Simulation summary

Zr2PdIn (P4/mmm) by r2SCAN+D3(BJ) → near-Fermi-level density of states (DOS, window half-width ≈ 0.2 eV) 0.743 states/eV per atom, Fermi-surface average of vF 3.959 10⁵ m/s, Drude plasma energy ħω_p averaged over directions 4.560 eV, in-plane Drude plasma frequency 4.530 eV, c-axis Drude plasma frequency 4.618 eV, bulk resistivity × MFP, directional mean 12.14 10⁻¹⁶ Ω m²
YZrCu2 (Fm-3m) by HISS → near-Fermi-level density of states (DOS, window half-width ≈ 0.2 eV) 0.614 states/eV per atom, spin polarisation near the Fermi level 3.84 %, largest local magnetic moment (spin contribution) 0.777 μ_B